| crystal | symmetry | theory | net magnetic moment μ [μB/atom] |
|---|---|---|---|
| GdKSe2 | R-3m | GGA-PBEsol | 1.75 |